Simulation summary

near-interfacial O_i defect in an a-HfO2/a-Al2O3 stack, 3.2 Å into the amorphous HfO2 layer from interface #2, charge-+2 geometry bonded to 1 Al + 1 Hf + 1 O, charge--2 geometry bonded to 1 Al + 2 Hf / HISS (remark: one site in one model; shallow levels aren't counted; includes a wider rearrangement of the stack; its depth differs with its charge) / stable charge with the Fermi level at the VBM of amorphous HfO2: 2 e / stable charge with the Fermi level at the CBM of amorphous HfO2: -2 e
dissociation of adsorbed AlH(CH3) into adsorbed AlH and CH3 on the Al-terminated (110) surface of D0₂₃ ZrAl3 / optB88-vdW//rev-vdW-DF2 (remark: this method puts whole depositions too far uphill) / reaction energy (each species adsorbed separately): 0.39 eV
MoC (space group P-6m2), interstitial Pt / RPBE on r2SCAN geometries (remark: not checked against measurements; it pushes an atom of C off its site) / solution energy (against bulk Pt): 9.51 eV
corundum (aluminum(III) oxide), Mo_{i}, total spin moment of 2 μB in the +2 charge state and 1 μB in the +1 charge state / r²SCAN (remark: from an extrapolated curve; such barriers missed their lab check, and real ones can be far lower) / classical capture barrier from the configuration-coordinate curves (electron capture at charge +2): 0.66 eV
zircon-type hafnium(IV) silicate, P_{Si}–Al_{Si} center, charge 0, atom: Al with 4 O at 1.72 to 1.73 Å, part of the defect / r2SCAN ΔSCF (remark: such values missed their lab check, which had only other elements) / core-level Al 2p binding-energy shift (relative to Al on Si's site at charge -1): 0.29 eV / initial-state part of the Al 2p shift (relative to Al on Si's site at charge -1): 0.28 eV / final-state (screening) part of the Al 2p shift (relative to Al on Si's site at charge -1): 0.01 eV
alpha-quartz SiO2 (space group P3221), P on Si's site next to a vacancy of Si, net spin 1 μB at charge -2 and 0 μB at charge -3, in a metastable form at charge -3 / HSE06 (remark: one charge is never the lowest (negative U); an unsure charge correction; such values missed their lab check) / relaxation energy (charge -2, from the geometry of charge -3): 1.33 eV / relaxation energy (charge -3, from the geometry of charge -2): 2.13 eV
hydroxylated hexagonal La2O3(0001), with 10.0 OH per nm², gain peak (mostly the symmetric C-H stretch of CH3 bonded to Si) in the infrared difference spectrum (after less before, reacting groups only, field normal to the surface, 20 cm-1 line width) of the step O-H* + SiMe3(NMe2) → O-SiMe3* + HNMe2, 1.2 nm² cell / r2SCAN+rVV10 (remark: not checked against measurements; one of several forms of this termination; the product may have lower forms) / infrared intensity gained (per cell, as that of one line of the same height): 1.7 km/mol
2-atom Zn nanocluster on adsorbate-free beta-Si3N4(0001), most favorable adsorption geometry found, cluster unreacted with the surface / HSE06+D3(BJ)//r2SCAN+rVV10 (remark: the same calculation in r2SCAN+rVV10 missed its lab check; the surface is metastable, as it has a lower form; the flat form isn't level) / binding energy per atom against free atoms (positive if bound): 1.76 eV
interstitial O near the interface of HfO2/SiO2 on Si(110), 0.7 Å into the amorphous SiO2 from interface 1, the upper (110) face of Si against SiO2, bonded to 2 Si at charge 0, bonded to 2 Si at charge -2 / TASK (remark: one site in one model; a metastable level in HSE06; its rebonding leaves an atom further out short of a bond; its depth differs with its charge; the same calculation in HSE06 missed its lab check) / transition level above valence band of Si (-1/-2): 1.00 eV
W(110) slab, initially bare, with Br surface coverage of 10.6 atoms per square nanometre, surface area of 0.85 nm² per cell / rev-vdW-DF2//r2SCAN+rVV10 (remark: r2SCAN+rVV10 missed its lab check on level shifts) / work function: 4.94 eV / change in work function from the unmodified surface: -0.06 eV
adsorbate-free Al(111), surface Al atom (bonded to 9 Al, and to Ru of the adsorbate; 0.1 Å above the adsorbate-free surface's top heavy atom) beside the adsorbed product of the step RuCp2 → Ru(C5H5)* + C5H5*, at a coverage of 0.91/nm² / r2SCAN+rVV10 (remark: the product may have lower forms) / shortest bond length Al-Al: 2.85 Å / longest bond length Al-Al: 2.99 Å / bond length Al-Ru (to the adsorbate): 2.54 Å
Si(100)-(2×1)-H phase with all dimers doubly occupied as H–Si–Si–H, band of the bend of CH bonded to two C (mixed with the skeletal bend at C bonded to two C and Si; the 8th highest in wavenumber of 9 such; one mode per cell) at the reacting site after the step Si-H* + SiPh(OMe)3 → Si-SiPh(OMe)2* + MeOH, in-plane cell area of 1.2 nm² / PBEsol (remark: not checked against measurements; the product may have lower forms) / infrared intensity (per cell, field normal to the surface): 1.4 km/mol
first transition state of the Si-N bond-breaking wet-etch reaction of Si(NH2)2(OH)-NH2 (SiN_x cluster model) with aqueous H2F3⁻, 3 further explicit waters, etchant at 1 mol/L, associative path; at this point: Si-F forms / ωB97M-V/SMD//B3LYP-D4 / Si-N Wiberg bond order (bond to the leaving group): 0.78 / intrinsic atomic orbital charge on the central Si: 1.81 e / intrinsic atomic orbital charge on the leaving N: -1.01 e / Si-F Wiberg bond order (forming bond): 0.14
orthorhombic Pd-Be compound Pd3Be (space group Cmcm, #63) / LAK (remark: not checked against measurements) / ballistic conductance per area (across the (001) plane): 0.548 ×10¹⁵ S/m² / ballistic conductance per area (across the (100) plane): 0.727 ×10¹⁵ S/m² / ballistic conductance per area (across the (010) plane): 0.586 ×10¹⁵ S/m² / ballistic conductance per area (across the (110) plane): 0.704 ×10¹⁵ S/m² / ballistic conductance per area (across the (101) plane): 0.692 ×10¹⁵ S/m² / ballistic conductance per area (across the (011) plane): 0.539 ×10¹⁵ S/m²
amorphous In-Ga-O with In:Ga = 3:1, Ga atom (bonded to 4 O; 3.59 Å from the defect) at an O vacancy (charge 0; the missing O was bonded to 2 In and 1 Ga; nearest metals In at 1.9 Å, In at 2.1 Å, Ga at 2.1 Å, In at 3.4 Å and In at 3.5 Å) / r²SCAN (remark: such values missed their lab check; a learned potential made the glass; it may ionize in a larger cell; the sign means little, as η is near 1) / quadrupole coupling C_Q of ⁷¹Ga: 16.8 MHz / field-gradient asymmetry η: 0.91
cubic scandium sesquioxide, Mg_{Sc}–Mg_{Sc} center, defect charge 0, 6-fold Sc site (Sc–O 2.08–2.16 Å) and 6-fold Sc site (Sc–O 2.12 Å) / r²SCAN (remark: such values missed their lab check) / initial-state O 1s binding-energy shift from the perfect crystal (one atom 3.1 Å from the defect's centre): -0.28 eV / initial-state O 1s binding-energy shift from the perfect crystal (one atom 3.7 Å from the defect's centre, the lower in value of 2 sorts there): -0.35 eV / initial-state O 1s binding-energy shift from the perfect crystal (one atom 3.7 Å from the defect's centre, the higher in value of 2 sorts there): -0.10 eV / initial-state O 1s binding-energy shift from the perfect crystal (one atom 3.9 Å from the defect's centre): -0.41 eV
orthorhombic nickel monosilicide (NiSi) (space group Pnma, #62), bromine trapped by the silicon vacancy, Br coordinated by 6 Ni and 2 Si / r²SCAN / shortest Br-Ni distance: 2.32 Å / shortest Br-Si distance: 2.87 Å / distance of Br from the nearest ideal Si site (a vacated one): 0.16 Å
amorphous In-Ga-Zn oxide (In:Ga:Zn = 2:3:1), In atom (neighbours O at 2.02, 2.04, 2.07, 2.18 and 2.40 Å; nearest metal Ga at 2.90 Å; 2.54 Å from the defect) at an O vacancy (charge +2; the missing O was bonded to 1 In and 2 Ga; nearest metals Ga at 2.4 Å, In at 2.5 Å, Ga at 3.4 Å, In at 3.4 Å and Ga at 3.4 Å) / LAK on r2SCAN geometries (remark: such values missed their lab check, which had only other elements; a learned potential made the glass; includes a lasting rearrangement of the glass) / quadrupole coupling C_Q of ¹¹⁵In: 303 MHz / field-gradient asymmetry η: 0.52
aluminium nitride (AlN), Vac_{Al}–Y_{Al} center, charge 0, spin 3/2, about Cs symmetry, nucleus: N with 3 Al at 1.87 to 1.90 Å and 1 Y at 2.61 Å, 3.46 Å from the atom with the most spin / DD-PBE0 on HSE06 geometries / isotropic ¹⁴N hyperfine coupling a: 5.30 MHz / axial ¹⁴N hyperfine coupling b (A∥ = a + 2b): 3.14 MHz / quadrupole coupling eQVzz/h of ¹⁴N: 0.65 MHz / net spin on the atom (in its Voronoi cell): 0.192 electrons
Ru(Me-amd)(CO) adsorbed on Ru(10-15) precovered with 11.8 O per nm², 1.35 nm² cell, Me-amd: N,N'-dimethylacetamidinate / optB88-vdW//rev-vdW-DF2 (remark: the same calculation in rev-vdW-DF2 missed its lab check on clean surfaces; the search may have missed a lower arrangement of the layer; it binds differently on the clean surface) / change in adsorption energy from the clean surface (positive if weaker): 2.18 eV
F_O defect in a-In-Zn-O (In/Zn = 1/2), at an O site originally bonded to Zn at 1.95 Å, In at 2.15 Å, In at 2.23 Å, Zn at 2.46 Å, In at 2.48 Å / r²SCAN (remark: a learned potential made the glass; not checked against measurements; one site in one model; one of its charges may have a lower form; in a larger cell the conduction band may take its electrons) / transition level below conduction band (+1/-1): -1.81 eV
trigonal Ni-Al compound Ni2Al3 (space group P-3m1, #164), Mg diffusion by exchange with a vacancy, begun from Mg on an Ni site and an Ni vacancy, lowest pair configuration with Mg relocated to an Al site / r²SCAN (remark: not checked against measurements; the host rearranges differently round the pair and the lone vacancy) / solute-vacancy binding energy (positive if they attract): 0.49 eV
gaseous AlH(NEt2), name: (diethylamido)hydridoaluminium / binary-encounter-Bethe (BEB) theory on Hartree-Fock orbitals with an ωB97M-V threshold (remark: this method missed its lab check) / peak total electron-impact ionization cross section: 16.6 Å²
SiF4 on clean β-Ga2O3(010), non-dissociative adsorption, θ = 0.73 nm⁻² / rev-vdW-DF2//r2SCAN+rVV10 (remark: not checked against measurements; the surface is metastable, as it has a lower form; at best metastable, as a reacted form is lower in r2SCAN+rVV10) / adsorption energy (negative if bound): -1.68 eV
rutile-type TiO2 with 2 Al and 1 Mo substituted on the Ti sublattice per 16-formula-unit cell, most stable configuration found, fully relaxed cell, monoclinic Cm, parent rutile axes with a ≤ b, monodomain, constant strain, T = 0 K / r2SCAN+rVV10 with PBEsol's Born charges and ε∞ (remark: this method missed its lab check; functionals disagree on whether it's polar; the cell is polar, so this may be a frozen ferroelectric's response; undoped rutile TiO2 comes out much too soft) / lowest principal static permittivity: 181 / middle principal static permittivity: 204 / highest principal static permittivity: 219
slab model of the orthorhombic Pca21 HfO2 (011) surface (free-standing, 8 cation layers), polar along c, each face carrying 3 × 2 F in place of 3 O per 37 Å² / r2SCAN+rVV10 (remark: not checked against measurements; the k-mesh can miss a band edge) / electron affinity (from the bulk band edge, polarization's positive face): 4.01 eV
cubic carbon (C) (space group Fd-3m, #227), Sn_{C}–B_{C} center, global-minimum configuration found for each charge state / r²SCAN (remark: the pair may not be bound) / relaxation volume (charge -1, Fermi level at the valence band top): 18.6 Å³ / relaxation volume (charge -1, Fermi level at the conduction band bottom): 17.8 Å³ / slope of the formation energy with tensile biaxial strain in the (001) plane (charge -1, Fermi level at the valence band top): -934 meV/% / slope of the formation energy with tensile strain under uniaxial stress along [110] (charge -1, Fermi level at the valence band top, minimum over orientations): -464 meV/% / slope of the formation energy with tensile strain under uniaxial stress along [110] (charge -1, Fermi level at the valence band top, maximum over orientations): -458 meV/%
H transfer to the surface (SiH3CH3* → SiH2CH3* + H*) on the Si-terminated NbSi2(10-12) slab with a preadsorbed I layer of 5.2 atoms nm⁻², in-plane cell area 1.53 nm² / optB88-vdW//rev-vdW-DF2 (remark: the same calculation in rev-vdW-DF2 missed its lab check on clean surfaces' barriers; the surface itself rearranges; an adsorbed state may be short-lived; the layer rearranges into a higher form than its reference, and a lower one may exist) / activation barrier from the adsorbed reactant: 0.21 eV
C on O's site with added H near the interface of amorphous SiO2 on amorphous InGaZnO4 (model 2), 1.9 Å into the amorphous InGaZnO4 from interface 1 / r²SCAN (remark: one site in one model; includes a wider rearrangement of the stack; an unsure charge correction; the passivant doesn't stay bonded at the defect; its depth differs with its charge; not checked against measurements) / binding energy (positive if bound) relative to interstitial H 5.0 Å into the amorphous InGaZnO4 (Fermi level at the VBM of amorphous InGaZnO4): 0.23 eV / binding energy (positive if bound) relative to interstitial H 5.0 Å into the amorphous InGaZnO4 (Fermi level at the CBM of amorphous InGaZnO4): 0.23 eV
indium monophosphide (InP), diffusion of interstitial La, path: the lowest for long-range travel, charge +3 / r²SCAN (remark: a rival form or path lies close; this method missed its lab check) / migration barrier at a hydrostatic volume change of -1.5%: 0.786 eV / migration barrier at a hydrostatic volume change of +1.5%: 0.864 eV / migration barrier at -2% biaxial strain in the (001) plane in the most favourable orientation: 0.737 eV / migration barrier at +2% biaxial strain in the (001) plane in the most favourable orientation: 0.805 eV / migration barrier at -1% strain under uniaxial stress along [110] in the most favourable orientation: 0.794 eV / migration barrier at +1% strain under uniaxial stress along [110] in the most favourable orientation: 0.809 eV
amorphous In-Zn-O with In:Zn = 1:1, Zn atom (with a share of the trapped electrons; neighbours O at 1.98, 2.02 and 2.10 Å; nearest metal In at 2.72 Å; 4.08 Å from the defect) at interstitial H (charge -1; as a hydroxyl; nearest metals Zn at 2.5 Å, Zn at 2.6 Å, Zn at 2.7 Å, In at 2.9 Å and Zn at 3.2 Å) / r²SCAN (remark: a learned potential made the glass; it may ionize in a larger cell; metals trap two of the electrons, and in HSE06 such forms are almost never as stable as charge +1) / gain of s electrons in the atom's sphere (relative to the same atom without the defect): 0.07
amorphous InGaZnO4, reaction Ga-O + HBr → Ga-Br + H-O of one molecule with one Ga-O bond, at one 1.84 Å bond picked as typical, with the attacked Ga bonded to 4 O, and the leaving O to 2 Ga and 1 Zn at angles of 115° and 122° to the bond / r2SCAN+rVV10 (remark: a learned potential made the glass; the molecule splits at another bond first; the attacked bond doesn't fully break) / calculated gap of the cell at Γ (in the product): 1.42 eV